At the DFT-r2SCAN level, PdLaAs [#187] shows an electrons per atom (filled shells, As 4s) of 1.5, a band centre from the Fermi level (filled shells, As 4s) of -11.29 eV, an electrons per atom (filled shells, As 4p) of 3.8 and a band centre from the Fermi level (filled shells, As 4p) of -3.19 eV.